DFT results

adsorbed RuCl₂(CO) on Al-terminated RuAl(100) / rev-vdW-DF2 / longest Ru-Cl bond length within the adsorbate: 2.68 Å